Relaxed structures from a DFT study of Si on Ga's site next to Si on Ga's site in GaP (F-43m)

They can include metastable forms and reference structures, such as a clean host or a free molecule. Learned potentials proposed many of the starting structures, and made any amorphous part.

A periodic cell (Ga126P128Si2, charge +2), relaxed in HSE06:
256
Lattice="-10.9302 10.9302 10.9302 10.9302 -10.9302 10.9302 10.9302 10.9302 -10.9302" pbc="T T T"
Ga 10.894 8.205 -8.2
Ga 8.199 10.901 -8.189
P 12.29 6.852 -6.852
P 6.827 6.827 -6.826
P 9.562 9.564 -6.817
P 6.847 12.295 -6.844
Ga 5.457 5.458 -5.458
Ga 10.924 5.476 -5.475
Ga 8.187 8.189 -5.452
Ga 5.471 10.924 -5.469
P 6.827 4.096 -4.095
P 12.293 4.107 -4.107
P 9.563 6.83 -4.096
P 6.828 9.561 -4.095
P 4.106 12.296 -4.105
Ga 5.468 2.73 -2.726
Ga 10.925 2.738 -2.738
Ga 8.195 5.463 -2.73
Ga 13.667 5.462 -2.74
Ga 5.458 8.192 -2.729
Ga 10.932 8.193 -2.729
Ga 2.736 10.93 -2.736
Ga 8.197 10.928 -2.729
Ga 5.465 13.664 -2.736
P 6.837 1.369 -1.364
P 12.29 1.369 -1.368
P 4.085 4.086 -1.363
P 9.563 4.1 -1.366
P 15.042 4.085 -1.369
P 1.368 6.839 -1.365
P 6.824 6.825 -1.365
P 12.303 6.825 -1.367
P 4.099 9.565 -1.367
P 9.564 9.56 -1.366
P 1.369 12.295 -1.368
P 6.829 12.299 -1.368
P 4.094 15.033 -1.368
P 1.327 1.325 -1.319
Ga 5.481 0.003 0.001
Ga 10.926 -0.001 0.001
Ga 2.74 2.742 0.038
Ga 8.202 2.738 0.006
Ga 13.66 2.729 -0.006
Ga 0.007 5.489 0.008
Ga 5.461 5.462 0.007
Ga 10.933 5.462 -0.002
Ga 2.737 8.205 0.005
Ga 8.195 8.193 -0.003
Ga 0.004 10.932 0.004
Ga 5.464 10.933 -0.003
Ga 2.73 13.662 -0.004
P -1.32 1.326 1.328
P 15.041 1.365 1.35
P 17.779 4.068 1.349
P 1.297 20.545 1.298
P 6.835 -1.366 1.367
P 12.292 -1.369 1.37
P 17.75 -1.37 1.378
P 4.111 1.37 1.369
P 9.565 1.368 1.368
P 1.371 4.115 1.371
P 6.834 4.108 1.374
P 12.3 4.096 1.363
P -1.366 6.839 1.368
P 4.104 6.838 1.372
P 9.564 6.83 1.364
P 1.375 9.568 1.376
P 6.831 9.564 1.362
P -1.368 12.295 1.369
P 4.098 12.297 1.365
P 1.363 15.029 1.364
Ga 5.46 -2.725 2.725
Ga 10.927 -2.739 2.74
Ga 16.378 -2.748 2.75
Ga 2.722 0.035 2.723
Ga 8.201 0.002 2.733
Ga 13.666 -0.006 2.726
Ga 0.038 2.741 2.741
Ga 5.476 2.744 2.744
Ga 10.933 2.734 2.732
Ga 16.4 2.724 2.727
Ga 2.745 5.481 2.746
Ga 8.204 5.476 2.744
Ga 13.67 5.458 2.725
Ga 0.005 8.205 2.737
Ga 5.473 8.205 2.737
Ga 10.939 8.189 2.72
Ga -2.737 10.93 2.737
Ga 2.744 10.935 2.744
Ga 8.197 10.932 2.717
Ga -0.004 13.662 2.731
Ga 5.454 13.674 2.721
Ga 2.723 16.401 2.724
P 6.825 -4.093 4.094
P 12.292 -4.109 4.109
P 4.074 -1.362 4.075
P 9.564 -1.365 4.099
P 15.025 -1.368 4.102
P 1.368 1.369 4.112
P 6.833 1.367 4.1
P 12.303 1.365 4.092
P -1.364 4.086 4.086
P 4.105 4.107 4.106
P 9.566 4.102 4.103
P 15.036 4.093 4.091
P 1.371 6.838 4.104
P 12.301 6.827 4.093
P 6.837 6.852 4.121
P -1.367 9.565 4.1
P 4.122 9.568 4.123
P 9.565 9.564 4.085
P -4.106 12.296 4.106
P 1.364 12.297 4.098
P 6.829 12.299 4.086
P -1.368 15.033 4.095
P 4.092 15.037 4.092
Ga 5.452 -5.45 5.453
Ga 10.921 -5.472 5.477
Ga 2.724 -2.725 5.461
Ga 8.192 -2.726 5.461
Ga 13.657 -2.737 5.471
Ga 0 0.002 5.481
Ga 5.453 0.005 5.454
Ga 10.934 0 5.461
Ga -2.727 2.73 5.468
Ga 2.743 2.744 5.477
Ga 8.201 2.731 5.467
Ga 13.669 2.728 5.459
Ga -5.459 5.458 5.458
Ga 0.006 5.462 5.461
Ga 5.474 5.471 5.475
Ga 10.942 5.461 5.463
Ga -2.73 8.192 5.458
Ga 2.736 8.205 5.473
Ga 8.234 8.203 5.469
Ga -5.469 10.925 5.472
Ga -0.004 10.933 5.465
Ga 10.928 10.901 5.457
Ga 5.474 10.966 5.475
Ga -2.736 13.664 5.466
Ga 2.721 13.674 5.454
Ga 8.159 13.672 5.457
P 6.826 -6.815 6.827
P 4.093 -4.092 6.826
P 9.562 -4.091 6.83
P 15.019 -4.109 6.836
P 1.366 -1.366 6.836
P 6.822 -1.363 6.822
P 12.297 -1.364 6.831
P -1.365 1.369 6.837
P 4.099 1.367 6.833
P 9.566 1.364 6.829
P -4.096 4.096 6.828
P 1.374 4.107 6.835
P 6.834 4.098 6.835
P 12.299 4.094 6.828
P -6.826 6.827 6.827
P -1.366 6.825 6.825
P 9.567 6.833 6.845
P 4.119 6.852 6.838
P -4.095 9.561 6.828
P 1.362 9.564 6.832
P -6.845 12.295 6.848
P -1.368 12.299 6.83
P 4.085 12.3 6.829
P 6.9 9.614 6.9
P 9.516 12.255 6.87
Ga 10.898 -8.199 8.228
Ga 13.651 -5.472 8.207
Ga 8.19 -5.442 8.19
Ga 5.46 -2.726 8.193
Ga 10.929 -2.724 8.199
Ga 2.733 0.002 8.202
Ga 8.193 0.001 8.194
Ga 0.005 2.738 8.202
Ga 5.466 2.731 8.202
Ga 10.933 2.725 8.195
Ga -2.731 5.462 8.195
Ga 2.743 5.476 8.204
Ga 8.201 5.452 8.202
Ga 13.664 5.461 8.186
Ga -5.453 8.189 8.188
Ga -0.003 8.193 8.196
Ga 5.468 8.205 8.233
Ga 10.96 8.193 8.168
Ga -8.189 10.901 8.199
Ga -2.729 10.928 8.197
Ga 2.716 10.932 8.197
Si 8.206 10.961 8.207
Ga 5.456 13.671 8.159
P 6.869 12.255 9.517
P 9.564 -6.807 9.564
P 6.829 -4.092 9.563
P 4.098 -1.366 9.565
P 9.564 -1.361 9.564
P 1.368 1.368 9.566
P 6.828 1.364 9.566
P -1.367 4.1 9.564
P 4.102 4.102 9.566
P 9.564 4.091 9.564
P -4.097 6.83 9.564
P 1.363 6.83 9.565
P 6.843 6.834 9.567
P 12.283 6.834 9.561
P -6.818 9.564 9.563
P -1.367 9.56 9.564
P 4.084 9.563 9.566
P 9.564 9.65 9.564
Si 10.921 -10.899 10.922
Ga 8.228 -8.198 10.899
Ga 5.476 -5.472 10.921
Ga 2.739 -2.739 10.927
Ga 8.198 -2.724 10.929
Ga 0 -0.002 10.927
Ga 5.461 0 10.934
Ga -2.738 2.738 10.926
Ga 2.732 2.733 10.934
Ga 8.195 2.725 10.933
Ga -5.476 5.476 10.924
Ga -0.003 5.462 10.934
Ga 5.462 5.461 10.942
Ga 10.926 5.452 10.927
Ga -8.201 8.204 10.894
Ga -2.73 8.193 10.933
Ga 2.719 8.189 10.94
Ga 5.455 10.901 10.929
Ga 8.167 8.193 10.96
P 4.109 -4.109 12.292
P 1.369 -1.369 12.293
P 6.831 -1.365 12.297
P -1.369 1.368 12.291
P 4.091 1.365 12.304
P -4.107 4.108 12.293
P 1.362 4.096 12.301
P 6.828 4.094 12.3
P -1.368 6.825 12.304
P 4.093 6.826 12.301
P 9.56 6.834 12.284
P -6.853 6.852 12.291
Ga 8.206 -5.472 13.651
Ga 5.47 -2.738 13.657
Ga 2.726 -0.006 13.667
Ga -0.007 2.729 13.661
Ga 5.458 2.728 13.67
Ga -2.74 5.462 13.668
Ga 2.725 5.458 13.671
Ga 8.186 5.461 13.665
P 6.835 -4.109 15.019
P 4.102 -1.368 15.026
P 1.349 1.364 15.043
P -1.369 4.085 15.043
P 4.091 4.093 15.037
Ga 2.749 -2.748 16.378
Ga 2.727 2.724 16.401
P 1.377 -1.37 17.75
P 1.348 4.068 17.78

A periodic cell (Ga126P128Si2, charge +1, net moment 1 μB), relaxed in r2SCAN:
256
Lattice="-10.9039 10.9039 10.9039 10.9039 -10.9039 10.9039 10.9039 10.9039 -10.9039" pbc="T T T"
Ga 10.904 8.202 -8.172
Ga 8.191 10.881 -8.172
P 6.813 6.821 -6.808
P 12.274 6.839 -6.82
P 9.548 9.545 -6.797
P 6.832 12.264 -6.823
Ga 10.902 5.47 -5.457
Ga 5.456 10.904 -5.452
Ga 5.448 5.451 -5.446
Ga 8.173 8.179 -5.439
P 6.813 4.091 -4.085
P 12.262 4.101 -4.094
P 9.541 6.82 -4.083
P 6.81 9.542 -4.081
P 4.092 12.275 -4.091
Ga 5.456 2.723 -2.72
Ga 10.901 2.733 -2.729
Ga 13.639 5.445 -2.726
Ga 8.177 5.454 -2.722
Ga 5.442 8.172 -2.722
Ga 10.91 8.178 -2.72
Ga 2.726 10.91 -2.727
Ga 8.176 10.907 -2.72
Ga 5.447 13.642 -2.725
P 6.824 1.367 -1.359
P 12.261 1.367 -1.363
P 4.077 4.067 -1.355
P 9.542 4.094 -1.361
P 15.008 4.067 -1.367
P 1.362 6.811 -1.363
P 6.808 6.811 -1.361
P 12.277 6.811 -1.361
P 4.085 9.544 -1.364
P 9.542 9.542 -1.361
P 6.81 12.275 -1.363
P 4.081 15.013 -1.363
P 1.332 1.304 -1.288
Si 0.046 -0.041 0.047
Ga 5.47 0.007 0.01
Ga 10.901 0.003 0.006
Ga 2.733 2.716 0.043
Ga 8.184 2.733 0.008
Ga 13.628 2.723 -0.002
Ga 19.126 2.677 -0.04
Ga 5.446 5.445 0.004
Ga 16.374 5.428 -0.005
Ga 0.006 5.457 0.007
Ga 10.908 5.454 0.001
Ga 2.723 8.181 -0.002
Ga 8.175 8.178 -0.002
Ga 5.446 10.911 -0.004
Ga 2.72 13.643 -0.006
Ga -0.001 16.372 0
P -1.289 1.304 1.333
P 15.005 1.36 1.35
P 17.746 4.035 1.339
P 6.825 -1.359 1.371
P 12.263 -1.362 1.372
P 17.715 -1.358 1.37
P 1.395 -1.293 1.396
P 4.115 1.368 1.385
P 9.545 1.371 1.371
P 1.37 4.095 1.371
P 6.823 4.101 1.372
P 12.272 4.091 1.363
P -1.364 6.811 1.363
P 4.087 6.817 1.36
P 9.543 6.82 1.361
P 1.35 9.542 1.351
P 6.81 9.545 1.356
P 4.079 12.275 1.354
P 1.36 15.008 1.361
Ga 5.463 -2.718 2.735
Ga 10.903 -2.732 2.74
Ga 16.347 -2.727 2.738
Ga 8.185 0.007 2.736
Ga 13.634 0.001 2.725
Ga 0.042 2.716 2.734
Ga 5.472 2.741 2.743
Ga 10.906 2.737 2.734
Ga 16.362 2.716 2.724
Ga 2.735 5.461 2.736
Ga 8.182 5.47 2.735
Ga 13.637 5.451 2.724
Ga -0.002 8.181 2.724
Ga 5.446 8.186 2.718
Ga 10.911 8.179 2.717
Ga -2.728 10.91 2.727
Ga 2.704 10.912 2.705
Ga 8.171 10.91 2.712
Ga -0.006 13.643 2.721
Ga 5.438 13.645 2.71
Ga 2.723 16.369 2.723
Ga 2.784 0.024 2.785
P 6.821 -4.087 4.094
P 12.262 -4.103 4.106
P 4.123 -1.362 4.123
P 9.545 -1.36 4.097
P 14.989 -1.362 4.096
P 1.384 1.368 4.116
P 6.827 1.371 4.103
P 12.273 1.371 4.09
P -1.356 4.067 4.078
P 4.097 4.099 4.098
P 9.545 4.109 4.1
P 15.001 4.087 4.084
P 1.359 6.816 4.088
P 6.811 6.839 4.098
P 12.272 6.821 4.086
P -1.365 9.544 4.086
P 4.058 9.542 4.059
P 9.537 9.545 4.075
P -4.092 12.275 4.093
P 1.353 12.275 4.08
P 6.796 12.272 4.066
P -1.364 15.013 4.082
P 4.083 15.003 4.084
Ga 5.445 -5.443 5.446
Ga 0.004 5.445 5.447
Ga -5.447 5.451 5.449
Ga -2.723 8.172 5.443
Ga 2.717 8.186 5.447
Ga -0.005 10.911 5.447
Ga 5.396 10.928 5.397
Ga -2.726 13.642 5.448
Ga 2.709 13.645 5.439
Ga 8.139 13.619 5.449
Ga 2.735 -2.718 5.464
Ga 8.183 -2.723 5.459
Ga 13.625 -2.731 5.461
Ga 0.009 0.007 5.47
Ga 5.477 0.008 5.478
Ga 10.909 0.006 5.455
Ga -2.721 2.723 5.457
Ga 2.742 2.741 5.473
Ga 8.187 2.739 5.461
Ga 13.631 2.736 5.454
Ga 5.458 5.465 5.459
Ga 10.905 5.477 5.462
Ga 8.18 8.202 5.45
Ga -5.453 10.904 5.457
Ga 10.894 10.881 5.45
P 6.811 -6.809 6.812
P 4.093 -4.087 6.822
P 9.545 -4.093 6.82
P 14.98 -4.103 6.823
P 1.371 -1.359 6.826
P 6.831 -1.362 6.832
P 12.267 -1.36 6.818
P -1.359 1.367 6.824
P 4.102 1.371 6.828
P 9.547 1.372 6.82
P -4.086 4.091 6.814
P 1.371 4.101 6.823
P 6.821 4.104 6.822
P 12.266 4.108 6.819
P -6.809 6.821 6.813
P -1.362 6.811 6.809
P 4.097 6.839 6.812
P 9.535 6.855 6.833
P -4.082 9.542 6.81
P 1.355 9.545 6.811
P 6.785 9.609 6.786
P -6.824 12.264 6.833
P -1.364 12.275 6.811
P 4.065 12.272 6.797
P 9.47 12.207 6.851
Si 8.133 10.861 8.134
Ga 5.448 13.619 8.14
Ga 13.615 -5.475 8.187
Ga 8.175 -5.447 8.175
Ga 5.458 -2.723 8.184
Ga 10.904 -2.723 8.181
Ga 2.735 0.007 8.186
Ga 8.186 0.007 8.187
Ga 0.007 2.733 8.185
Ga 5.46 2.739 8.188
Ga 10.906 2.738 8.179
Ga -2.723 5.454 8.178
Ga 2.735 5.47 8.183
Ga 8.181 5.468 8.182
Ga 13.622 5.478 8.18
Ga -5.44 8.179 8.174
Ga -0.003 8.178 8.176
Ga 5.449 8.202 8.181
Ga 10.899 8.225 8.184
Ga -8.172 10.881 8.192
Ga -2.721 10.907 8.177
Ga 2.711 10.91 8.172
P 9.542 -6.813 9.543
P 6.819 -4.093 9.546
P 4.096 -1.36 9.546
P 9.542 -1.361 9.543
P 1.371 1.371 9.545
P 6.819 1.372 9.548
P 12.265 1.372 9.539
P -1.362 4.094 9.543
P 4.099 4.109 9.546
P 9.542 4.105 9.543
P -4.084 6.82 9.542
P 1.36 6.82 9.544
P 6.832 6.855 9.536
P -6.797 9.545 9.549
P -1.362 9.542 9.543
P 4.074 9.545 9.538
P 9.54 9.694 9.541
P 6.85 12.207 9.471
P 12.251 6.856 9.55
Ga 2.739 -2.732 10.904
Ga 8.18 -2.723 10.905
Ga 0.005 0.003 10.902
Ga 5.454 0.006 10.909
Ga 10.899 0.007 10.899
Ga -2.73 2.733 10.902
Ga 2.733 2.737 10.907
Ga 8.179 2.738 10.907
Ga -5.458 5.47 10.903
Ga 0 5.454 10.909
Ga 5.462 5.477 10.906
Ga -8.173 8.202 10.905
Ga -2.72 8.178 10.911
Ga 2.717 8.179 10.912
Ga 8.184 8.225 10.9
Ga 5.449 10.881 10.895
P 4.105 -4.103 12.263
P 1.371 -1.362 12.264
P 6.818 -1.36 12.268
P -1.364 1.367 12.262
P 4.089 1.371 12.274
P 9.538 1.372 12.266
P -4.094 4.101 12.263
P 1.363 4.09 12.273
P 6.818 4.108 12.267
P -6.821 6.839 12.274
P -1.362 6.811 12.278
P 4.086 6.821 12.273
P 9.549 6.856 12.252
Ga 8.186 -5.475 13.616
Ga 5.46 -2.731 13.626
Ga 2.724 0 13.634
Ga -0.002 2.723 13.629
Ga 5.453 2.736 13.632
Ga -2.727 5.445 13.64
Ga 2.724 5.451 13.638
Ga 8.179 5.478 13.623
P 6.823 -4.103 14.98
P 4.096 -1.362 14.99
P 1.349 1.36 15.006
P -1.367 4.067 15.009
P 4.083 4.087 15.002
Ga 2.737 -2.727 16.348
Ga 2.723 2.716 16.363
Ga -0.005 5.428 16.375
P 1.37 -1.358 17.716
P 1.339 4.035 17.747
Ga -0.041 2.677 19.127

A periodic cell (Ga126P128Si2), relaxed in HSE06:
256
Lattice="-10.9302 10.9302 10.9302 10.9302 -10.9302 10.9302 10.9302 10.9302 -10.9302" pbc="T T T"
Ga 10.943 8.26 -8.262
Ga 8.205 10.905 -8.192
P 9.572 9.558 -6.831
Ga 5.466 5.462 -5.462
Ga 10.935 5.482 -5.483
Ga 8.201 8.194 -5.464
Ga 13.656 8.2 -5.479
Ga 5.472 10.93 -5.471
P 6.829 4.096 -4.095
P 4.112 6.845 -4.099
P 9.566 6.829 -4.099
P 6.84 9.569 -4.101
P 12.295 9.562 -4.1
P 4.105 12.297 -4.103
P 4.101 17.756 -4.095
Ga 5.463 2.73 -2.728
Ga 10.935 2.741 -2.739
Ga 2.75 5.491 -2.728
Ga 8.198 5.464 -2.731
Ga 13.675 5.456 -2.735
Ga 5.475 8.207 -2.73
Ga 10.934 8.193 -2.731
Ga 2.738 10.931 -2.733
Ga 8.203 10.931 -2.728
Ga 5.47 13.66 -2.731
Ga 2.738 16.386 -2.73
P 6.832 1.367 -1.364
P 4.089 4.093 -1.365
P 9.567 4.1 -1.366
P 15.055 4.079 -1.373
P 1.37 6.843 -1.365
P 6.831 6.829 -1.365
P 12.304 6.825 -1.366
P 4.104 9.568 -1.364
P 9.565 9.558 -1.364
P 1.369 12.295 -1.366
P 6.834 12.296 -1.363
P 4.102 15.024 -1.363
P 1.372 17.75 -1.358
P 17.817 1.379 -1.337
Ga 5.467 0.001 0
Ga 2.747 2.73 0.033
Ga 8.199 2.735 0.001
Ga 13.671 2.727 -0.008
Ga 0.002 5.482 0.003
Ga 5.462 5.462 0.002
Ga 10.933 5.465 0.002
Ga 2.736 8.205 0.004
Ga 8.196 8.196 0.007
Ga 0 10.931 0
Ga 5.471 10.93 0.008
Ga 10.923 10.932 0.004
Ga 2.735 13.658 0.005
Ga 5.446 16.412 0.005
Ga 2.667 19.19 0.014
P 1.226 -1.208 1.228
P 15.055 1.361 1.346
P 4.105 1.359 1.377
P 9.565 1.364 1.362
P 1.366 4.105 1.367
P 6.832 4.099 1.367
P 12.304 4.093 1.362
P -1.366 6.843 1.371
P 4.098 6.831 1.364
P 9.565 6.829 1.37
P 1.368 9.57 1.369
P 6.833 9.562 1.375
P 12.286 9.566 1.375
P -1.367 12.295 1.37
P 4.102 12.295 1.373
P 9.556 12.299 1.37
P 1.368 15.026 1.368
P 6.819 15.037 1.372
P -1.359 17.75 1.373
P 4.062 17.794 1.354
Ga 10.934 -2.727 2.725
Ga 2.681 -0.013 2.682
Ga 8.197 0 2.729
Ga 13.675 0.001 2.72
Ga 0.032 2.73 2.748
Ga 5.468 2.735 2.737
Ga 10.933 2.729 2.727
Ga 16.394 2.737 2.732
Ga 2.736 5.469 2.737
Ga 8.193 5.47 2.739
Ga 13.661 5.464 2.732
Ga 0.004 8.205 2.737
Ga 5.463 8.192 2.742
Ga 10.918 8.202 2.745
Ga -2.734 10.931 2.739
Ga 2.742 10.925 2.743
Ga 8.198 10.932 2.745
Ga 0.004 13.658 2.736
Ga 5.468 13.658 2.745
Ga -2.731 16.386 2.739
Ga 2.728 16.406 2.729
Ga -2.729 5.491 2.751
P 6.824 -4.095 4.095
P 12.296 -4.093 4.093
P 4.07 -1.359 4.071
P 9.565 -1.365 4.095
P 15.032 -1.366 4.096
P 1.376 1.359 4.106
P 6.831 1.364 4.097
P 12.305 1.365 4.091
P 17.772 1.367 4.084
P -1.366 4.093 4.09
P 4.098 4.098 4.099
P 9.562 4.09 4.091
P 15.028 4.098 4.1
P -4.1 6.845 4.113
P 1.364 6.832 4.099
P 6.833 6.833 4.105
P 12.292 6.827 4.098
P 9.541 9.55 4.117
P -1.365 9.568 4.105
P 4.104 9.561 4.105
P -4.104 12.297 4.105
P 1.372 12.295 4.103
P 6.815 12.274 4.115
P -1.364 15.024 4.103
P 4.095 15.035 4.096
P -4.096 17.756 4.102
P 1.353 17.794 4.063
Ga 5.445 0 5.446
Ga 5.46 -5.461 5.461
Ga 10.926 -5.453 5.459
Ga 8.191 -2.727 5.46
Ga 13.663 -2.73 5.465
Ga -0.001 0.001 5.468
Ga 10.934 0.001 5.459
Ga -2.729 2.73 5.464
Ga 2.736 2.735 5.469
Ga 8.196 2.73 5.465
Ga 13.661 2.732 5.466
Ga -5.463 5.462 5.467
Ga 0.002 5.462 5.463
Ga 5.462 5.471 5.463
Ga 10.92 5.458 5.459
Ga -2.731 8.207 5.476
Ga 2.741 8.192 5.464
Ga 13.668 8.184 5.46
Ga 8.113 8.252 5.519
Ga 5.519 10.844 5.52
Ga -5.472 10.93 5.473
Ga 0.008 10.93 5.471
Ga 10.915 10.893 5.482
Ga 8.163 13.64 5.483
Ga -2.732 13.66 5.471
Ga 2.744 13.658 5.469
P 6.835 -6.82 6.835
P 12.329 -6.785 6.817
P 4.094 -4.095 6.825
P 9.561 -4.09 6.828
P 6.819 -1.361 6.82
P 12.299 -1.363 6.83
P -1.365 1.367 6.833
P 4.096 1.364 6.831
P 9.565 1.364 6.828
P -4.095 4.096 6.83
P 1.366 4.099 6.833
P 6.827 4.095 6.828
P 12.293 4.099 6.831
P -1.366 6.83 6.832
P 4.104 6.833 6.834
P 9.533 6.821 6.802
P 12.3 9.544 6.836
P -4.102 9.569 6.84
P 1.374 9.562 6.834
P -1.363 12.296 6.835
P 4.115 12.274 6.815
P 1.371 15.037 6.819
P 6.949 9.679 6.95
Ga 10.955 8.116 8.146
Ga 5.518 8.251 8.114
Ga 10.973 -8.131 8.182
Ga 8.203 -5.452 8.203
Ga 5.459 -2.727 8.192
Ga 10.93 -2.726 8.196
Ga 2.728 0 8.198
Ga 8.19 0.001 8.191
Ga 0 2.735 8.2
Ga 5.464 2.731 8.196
Ga 10.931 2.728 8.197
Ga -2.732 5.464 8.199
Ga 2.738 5.47 8.194
Ga 8.196 5.458 8.197
Ga -5.466 8.194 8.202
Ga 0.006 8.196 8.197
Ga -8.194 10.905 8.206
Ga -2.729 10.931 8.204
Ga 2.745 10.933 8.198
Ga 5.482 13.64 8.164
Si 8.871 11.479 8.872
P 6.801 6.821 9.534
P 4.116 9.55 9.542
P 12.286 -9.554 9.564
P 9.571 -6.816 9.571
P 6.828 -4.09 9.562
P 4.094 -1.365 9.566
P 9.56 -1.362 9.561
P 1.361 1.364 9.566
P 6.827 1.364 9.566
P -1.367 4.1 9.568
P 4.09 4.09 9.563
P 9.561 4.09 9.562
P -4.1 6.829 9.567
P 1.369 6.829 9.566
P 9.574 9.452 9.575
P -6.832 9.558 9.573
P -1.364 9.559 9.566
P 1.37 12.299 9.557
Si 10.649 11.155 10.651
Ga 5.458 -5.453 10.927
Ga 2.724 -2.727 10.935
Ga 8.195 -2.726 10.931
Ga 5.458 0.001 10.934
Ga -2.739 2.741 10.936
Ga 2.726 2.729 10.934
Ga 8.196 2.728 10.932
Ga 0.002 5.465 10.934
Ga 5.458 5.459 10.921
Ga 10.927 5.451 10.928
Ga -2.731 8.193 10.935
Ga 2.744 8.202 10.919
Ga 0.004 10.932 10.923
Ga 5.481 10.893 10.916
Ga 8.182 -8.131 10.974
Ga 8.145 8.115 10.956
P 9.563 -9.554 12.288
P 6.816 -6.784 12.33
P 4.092 -4.093 12.297
P 6.829 -1.363 12.3
P 4.09 1.365 12.306
P 1.361 4.093 12.305
P 6.83 4.099 12.294
P -1.367 6.825 12.305
P 4.098 6.827 12.293
P 6.836 9.544 12.301
P -4.101 9.562 12.296
P 1.374 9.566 12.287
Ga 5.464 -2.73 13.664
Ga 2.719 0.001 13.676
Ga -0.009 2.727 13.672
Ga 5.466 2.732 13.662
Ga -2.736 5.456 13.675
Ga 2.731 5.464 13.662
Ga -5.48 8.2 13.656
Ga 5.459 8.184 13.669
P 4.095 -1.366 15.033
P 4.1 4.098 15.028
P 1.345 1.361 15.056
P -1.374 4.079 15.055
Ga 2.731 2.737 16.395
P -1.338 1.379 17.817
P 4.083 1.367 17.773
